{"compound": "orthorhombic Sr3Ga2N4", "space_group": "Pnna", "system": "gap: HSE06, wavelength: 589, thickness: 500", "method": "r2SCAN with independent particles and HSE06's gap, at long wavelengths", "index of refraction n(λ → ∞) at the independent-particle level": 2.30, "Δn(ω→0) in the IPA": 0.082}
{"compound": "orthorhombic ErCoGe2", "space_group": "Cmcm", "system": "(131) surface", "method": "r²SCAN", "remark": "on (131), next to Co", "dissociation barrier of adsorbed H2 (r2SCAN) [eV]": 0.08, "transition-state (TS) energy for H2 splitting at the r2SCAN level [eV]": -0.61}
{"compound": "monoclinic Zr2Fe7", "space_group": "C2/m", "method": "r²SCAN", "total magnetic moment per atom [μB per atom]": 1.73}
{"compound": "tetragonal scandium tantalate", "space_group": "I41md", "system": "neutral missing oxygen atom (VO), oxygen chemical potential at its upper limit", "method": "r²SCAN", "formation enthalpy [eV]": 7.02}
{"compound": "rhombohedral Tb3Se2", "space_group": "R-3m", "method": "r2SCAN+rVV10", "remark": "4f moments left out", "total magnetic moment per atom [μB per atom]": 0.21}
{"compound": "Nb7Pt", "space_group": "R-3m", "method": "r²SCAN", "volume [Å³ per atom]": 17.6}
{"compound": "tetragonal potassium carbide", "space_group": "I41/acd", "method": "r²SCAN", "volumetric mass density [g/cc]": 1.62, "formation energy with respect to competing phases [meV per atom]": 166, "cohesive energy (E_coh) [eV atom⁻¹]": 4.10, "measured": "density 1.62 g/cm³ (X-ray)"}
{"compound": "monoclinic TmBiTe3", "space_group": "P21/m", "method": "r2SCAN+D4", "remark": "4f moments left out", "total magnetic moment per area of an isolated single layer [μB per nm²]": 0}
{"compound": "ErAlO3", "space_group": "Pnma", "method": "r²SCAN", "remark": "4f moments left out", "total magnetic moment per atom [μB per atom]": 0.00}
{"compound": "K3In2Te4", "space_group": "P-1", "method": "r²SCAN", "volumetric mass density [g/cc]": 3.66, "formation energy with respect to competing phases [meV per atom]": 51, "cohesive energy (E_coh) [eV atom⁻¹]": 2.73}
{"compound": "rhombohedral Mg2Ni3Si", "space_group": "R-3m", "system": "(02-21) surface, spin-unpolarized", "method": "r2SCAN+rVV10", "surface formation energy [J/m²]": 2.13}
{"compound": "MgRu5Ga6", "space_group": "Immm", "method": "r²SCAN", "ΔEf [eV atom⁻¹]": -0.35}
{"compound": "tetragonal CuAl8", "space_group": "I4/mmm", "method": "r²SCAN", "ΔEf [eV atom⁻¹]": -0.02}
{"compound": "SmPt4Al6", "space_group": "P-6m2", "system": "interstitial Mg", "method": "r²SCAN", "remark": "with one Al atom pushed out of its site, with the framework broken", "Mg binding energy (one added atom) [eV]": -2.75}
{"compound": "Pt4Zn3Al", "space_group": "I4/mmm", "method": "r2SCAN+rVV10", "ΔEf [eV atom⁻¹]": -0.75}
{"compound": "orthorhombic YNi5Si3", "space_group": "Pnma", "method": "r²SCAN", "volumetric mass density [g/cc]": 6.73, "formation energy with respect to competing phases [meV per atom]": -17, "cohesive energy (E_coh) [eV atom⁻¹]": 5.31, "total density of states (TDOS) at EF [per eV per atom]": 0.44}
{"compound": "cubic Ti3NbN4", "space_group": "Pm-3m", "system": "(100) surface", "method": "RPBE", "E_ads of CO (RPBE) [eV]": -0.846}
{"compound": "orthorhombic Mn5FeCo6", "space_group": "Cmmm", "system": "(110) surface", "method": "r²SCAN", "surface formation energy [J/m²]": 2.46}
{"compound": "orthorhombic MgPd2In3", "space_group": "Cmcm", "system": "(421) surface", "method": "r²SCAN", "work function Φ [eV]": 4.24}
{"compound": "orthorhombic YInTe3", "space_group": "Cmc21", "method": "r2SCAN+rVV10", "B0 [GPa]": 25}
{"compound": "LaCuO3", "space_group": "R-3c", "method": "r2SCAN+rVV10", "site magnetic moment (max.) [Bohr magnetons]": 0.71, "net magnetization [T]": 0.00, "energetic preference for ferromagnetism over the lowest-lying alternative ordering [meV per magnetic atom]": -88}
{"compound": "orthorhombic Na3Ba7Ir2", "space_group": "Cmmm", "method": "r²SCAN", "modulus of rigidity (G) [GPa]": 9, "tensile modulus [GPa]": 22}
{"compound": "body-centered cubic molybdenum", "method": "r²SCAN", "mean E_vac for a set of vacancies [eV]": 3.04}
{"compound": "triclinic Mg4GeN4", "space_group": "P-1", "method": "r²SCAN", "volumetric mass density [g/cc]": 3.62, "formation energy with respect to competing phases [meV per atom]": 22, "cohesive energy (E_coh) [eV atom⁻¹]": 4.14}